Calculated properties

| crystal | case | theory | remark | result |
|---|---|---|---|---|
| dimer-reconstructed Si(100)-(2×1) surface with each dimer atom capped by one Cl | etch step (*O)2(*SiCl)SiCl + Cl(g) → (*O)(*SiCl)SiCl2 + *O• (Cl• breaking the Si-O back bond, from the Si side; O inserted in two of its back bonds), cell area 1.18 nm² | HSE06-D3(BJ)//r2SCAN+rVV10 with a ωB97M-V cluster correction | r2SCAN+rVV10 missed its lab check on barriers; a lower path may exist; any barrier to the etchant's arrival is left out; its electronic state is in doubt; other bonds change too; semilocal DFT tends to lower or remove radicals' barriers; the saddle covers only a later part of the step; the saddle covers only part of the step | backward reaction barrier 1.42 eV |
| NH$_{2}$/NH-terminated β-Si$_{3}$N$_{4}$(0001) (6.0 and 6.0 nm⁻², respectively) | etch step (*N)2(*NH)Si(NH2) + HCl(g) + H2O(g) → (*N)2(*NH)SiCl + H2O(g) + NH3(g) (HCl replacing NH2, with H2O as the proton's relay), cell area 1.50 nm² | ωB97M-V//r2SCAN+rVV10 with a CCSD(T) cluster correction | r2SCAN+rVV10 missed its lab check on barriers; a higher saddle may lie on the way; the saddle covers only a later part of the step; the saddle covers only part of the step | backward barrier from the adsorbed product state 1.72 eV |
| α-cristobalite SiO$_{2}$(101) surface with 4.9 single silanol groups/nm² | reaction In-O-H* + GaMe3 → In-O-GaMe2* + CH4 (next cycle's ligand exchange; following O-H* + InMe3 → O-InMe2* + CH4 and then O-InMe2* + H2O → O-InMe(OH)* + CH4 and then O-InMe(OH)* + H2O → O-In(OH)2* + CH4; the grafted In is bonded to one O and one OH of the surface), simulation cell of area 1.63 nm² | rev-vdW-DF2//r2SCAN+rVV10 | r2SCAN+rVV10 missed its lab check on barriers; a barrierless path may exist; a higher saddle may lie on the way; the saddle covers only a later part of the step; the saddle covers only part of the step; the starting surface has a lower form | backward activation energy from the adsorbed product complex 1.08 eV |
| O-vacancy defect near the interface between GeO$_{2}$ and Ge(001) | 0.6 Å into the amorphous GeO2 from interface 1, total charge 0, reaction: among the atoms of Ge-Ge + NH3, a step that breaks N-H and forms Ge-H | DFT-HSE06 | one path at one site in one model; a more direct path may be much lower; an end point may not be fully relaxed; not checked against measurements | activation energy for the reverse reaction, E$_{a}$,r 0.35 eV |
| hydroxylated (0001) surface of α-Al$_{2}$O$_{3}$ with a bridging OH density of 15.3 nm⁻² | reaction O-H* + Si2Cl6 → O-Si(SiCl3)Cl2* + HCl (first ligand exchange; SiCl3 = trichlorosilyl), surface supercell of 1.37 nm² | RPBE//r2SCAN+rVV10 | r2SCAN+rVV10 missed its lab check on barriers; other bonds change too | E$_{rev}$‡, largest minimum-to-saddle rise 0.79 eV |
| dangling-bond center P2O≡In• near the interface between Al$_{2}$O$_{3}$ and an In-terminated InP(001) substrate | 0.4 Å into the InP from interface 2, the lower cation-terminated (001) face of InP against Al2O3, total charge 0, reaction: In• + NH3 → In-NH2 + H | LC-ωPBE | one path at one site in one model; the released atom ends up bonded, not free; not checked against measurements | activation energy for the reverse reaction, E$_{a}$,r 0.96 eV |
| single oxygen vacancy near the interface between (100)-oriented orthorhombic HfO$_{2}$ and the amorphous SiO$_{2}$ beneath it | 0.3 Å into the orthorhombic HfO2 from interface 1, total charge +2, reaction: H in the O vacancy + H on a nearby anion → the vacancy + H2 | DFT-r2SCAN | one path at one site in one model; an end point may not be fully relaxed; more than one step, with one saddle converged; the path dips below its end; not checked against measurements | activation energy for the reverse reaction, E$_{a}$,r 0.56 eV |
| O vacancy in the vicinity of the a-Al$_{2}$O$_{3}$/a-ZrO$_{2}$ interface | 5.4 Å into the amorphous ZrO2 from interface 1, total charge 0, reaction: the O vacancy + H2 → 2 H on its cations | DFT-HSE06 | one path at one site in one model; the H2 is bound to the site; a doubtful saddle; no saddle lies above both ends; more than one step, with one saddle converged; not checked against measurements | activation energy for the reverse reaction, E$_{a}$,r 1.63 eV |
| near-interface Si dangling bond with three O back-bonds at SiO$_{2}$/Si-strained Si$_{0.5}$Ge$_{0.5}$(001) | 3.6 Å into the amorphous SiO2 from interface 2, total charge 0, reaction: Si• + NH3 → Si-NH2 + H | DFT-r2SCAN | one path at one site in one model; the bonds that change differ from those named; an end point may not be fully relaxed; more than one step, with one saddle converged; the products have a lower arrangement; not checked against measurements | activation energy for the reverse reaction, E$_{a}$,r 0.11 eV |
| regular Si-O bond near the interface of SiO$_{2}$-covered polar Al$_{0.25}$Ga$_{0.75}$N faces | 1.4 Å into the amorphous SiO2 from interface 2, the N face, (000-1), of Al0.25Ga0.75N against SiO2, total charge 0, reaction: Si-O + H2 → Si-H + H-O | RPBE | one path at one site in one model; the bonds that change differ from those named; the products have a lower arrangement; not checked against measurements | activation energy for the reverse reaction, E$_{a}$,r 1.40 eV |
| ordinary Si-Si bond in the interfacial region of SiO$_{2}$ on relaxed Si$_{0.25}$Ge$_{0.75}$(001) | 0.7 Å into the Si0.25Ge0.75 from interface 2, total charge 0, reaction: Si-Si + NH3 → Si-NH2 + H-Si | DFT-HSE06 | one path at one site in one model; an end point may not be fully relaxed; more than one step, with one saddle converged; not checked against measurements | activation energy for the reverse reaction, E$_{a}$,r 2.13 eV |
| hydroxylated wurtzite ZnO(0001), with 5.6 bridging OH per nm² | reaction O-ZnEt* + H2O2 → O-Zn(OEt)* + H2O (oxidant's insertion; following O-H* + ZnEt2 → O-ZnEt* + C2H6; the grafted Zn is bonded to one O and one OH of the surface), 1.08 nm² cell | RPBE//r2SCAN+rVV10 | not checked against measurements; a higher saddle may lie on the way; other bonds change too; the polar slab has an unscreened field; the saddle covers only a later part of the step; the saddle covers only part of the step | backward barrier from the adsorbed products 2.97 eV |
| Si0.5Ge0.5(100)-(2×1), with one Cl on each dimer atom | etch step (*Si)GeCl3 + Cl(g) → *Si• + GeCl4(g) (Cl• breaking the last Ge-Si back bond, from the Ge side; once the site has reacted with 2 Cl2), at a site where one Ge atom starts bonded to Cl at 2.17, Cl at 2.17, Cl at 2.17, Si at 2.52 Å, 1.22 nm² cell | HSE06-D3(BJ)//r2SCAN+rVV10 | this method missed its lab check on barriers; includes the strain of a crowded layer; its electronic state is in doubt; one random arrangement of the alloy; semilocal DFT tends to lower or remove radicals' barriers | backward barrier from the adsorbed product state 3.74 eV |
| near-interface N-Si2 dangling bond in the Si$_{3}$N$_{4}$/Si(001) system | 1.6 Å into the amorphous Si3N4 from interface 1, total charge 0, reaction: N-H → bare N + H in a nearby bond | RPBE | one path at one site in one model; the bonds that change differ from those named; the products have a lower arrangement; not checked against measurements | activation energy for the reverse reaction, E$_{a}$,r 0.51 eV; ΔE$_{rxn}$ 1.64 eV |
| O vacancy near the interface of SiO$_{2}$ on both polar faces of 4H-SiC | 5.2 Å into the amorphous SiO2 from interface 1, the Si face, (0001), of 4H-SiC against SiO2, total charge 0, reaction: Si-Si + NH3 → Si-NH2 + H-Si | DFT-HSE06 | one path at one site in one model; an end point may not be fully relaxed; not checked against measurements | activation energy for the reverse reaction, E$_{a}$,r 2.30 eV |
| hydrogen-passivated Ge(100)-2×1 surface with one hydrogen atom on each dimer atom | etch step (*Ge)GeH3 + *Ge-H → *Ge + *Ge + GeH4(g) (GeH4 leaving, with a neighbour's H; once the site has reacted with 2 H2), in-plane cell area of 1.28 nm² | rev-vdW-DF2//r2SCAN+rVV10 | r2SCAN+rVV10 missed its lab check on barriers; may include the relief of strain in an etched pit | backward barrier from the surface-bound products 0.49 eV |
| clean AlN(10-10) surface | etch step *AlBr + HBr(g) → *AlBr-Br + H (on 1 N), where Br is shared with Al (HBr splitting its H-Br bond; once the site has reacted with 1 HBr), in-plane cell area of 0.93 nm² | HSE06-D3(BJ)//r2SCAN+rVV10 | not checked against measurements; a barrierless path may exist; the molecule first splits at other atoms; the product isn't quite the equation's | back-reaction barrier from an intermediate 2.58 eV |
| V_O defect in the vicinity of the interface between HfO$_{2}$/SiO$_{2}$ and Si$_{0.75}$Ge$_{0.25}$(001) coherently strained to Si | 0.3 Å into the Si0.75Ge0.25 from interface 1, the upper (001) face of Si0.75Ge0.25 against SiO2, total charge 0, reaction: Si-Si + H2S → Si-SH + H-Si | r2SCAN+rVV10 | one path at one site in one model; an end point may not be fully relaxed; more than one step, with one saddle converged; the path dips below its end; not checked against measurements | activation energy for the reverse reaction, E$_{a}$,r 0.20 eV |
| hydroxylated m-ZrO$_{2}$(-111), 2.3 terminal OH, 2.3 bridging OH and 2.3 H$_{2}$O nm⁻² | etch step *Zr + *OH + HF(g) + HF(g) → *Zr-F + HF(g) + H2O(g) (HF turning OH into H2O, with a second HF as the proton's relay), in-plane cell area of 1.33 nm² | r2SCAN+rVV10 | not checked against measurements; a higher saddle may lie on the way; a lower path may exist; the product is barely a minimum; the saddle covers only a later part of the step; the saddle covers only part of the step | backward barrier from the surface-bound products 0.03 eV |
| hydroxylated monoclinic HfO$_{2}$(-111), with 2.3 terminal OH and 2.3 bridging OH per nm² | reaction O-H* + SiH(NMe2)3 → O-SiH(NMe2)2* + HNMe2 (first ligand exchange), simulation cell of area 1.31 nm² | rev-vdW-DF2//r2SCAN+rVV10 | r2SCAN+rVV10 missed its lab check on barriers; a higher saddle may lie on the way; other bonds change too; the by-product is still bonded | backward activation energy from the adsorbed product complex 0.15 eV |
| otherwise pristine GaAs(001)-(2×4)β2 | reaction PH2* + H* → PH* + H2(g) (elimination from an adsorbed fragment; the group's H leaves with the other site's H) at a threefold atom at the trench's edge and the dimer atom that it bears (Ga-PH2 and As-H), surface supercell of 2.55 nm² | HSE06-D3(BJ)//r2SCAN+rVV10 | not checked against measurements; the path's product lies well above the lowest | backward barrier from the adsorbed products 0.81 eV |
| regular Al-O bond in the near-interface region of Al$_{2}$O$_{3}$ on the (001) surface of Ge | 0.9 Å into the amorphous Al2O3 from interface 1, the upper (001) face of Ge against Al2O3, total charge 0, reaction: Al-O + H2O → Al-OH + H-O | r2SCAN+rVV10 | one path at one site in one model; an end point may not be fully relaxed; the end is hardly a minimum; the climb out of an intermediate well exceeds this barrier; more than one step, with one saddle converged; not checked against measurements | activation energy for the reverse reaction, E$_{a}$,r 0.01 eV |
| Rh(111) surface, no adsorbates or surface termination groups | reaction CCTBA → CO* + C11H10Co2O5* (dissociative adsorption), surface supercell of 0.99 nm² | r2SCAN+rVV10 | this method missed its lab check on barriers; other bonds change too; r2SCAN+rVV10's magnetism here may be an artefact | backward reaction barrier 1.86 eV |
| W(110) surface, no adsorbates or surface termination groups | reaction W(CO)6 → W(CO)5* + CO* (dissociative adsorption), surface supercell of 1.13 nm² | r2SCAN+rVV10 | this method missed its lab check on barriers; a barrierless path may exist; a higher saddle may lie on the way; a lower path may exist; the saddle covers only a later part of the step; the saddle covers only part of the step | backward reaction barrier 0.66 eV |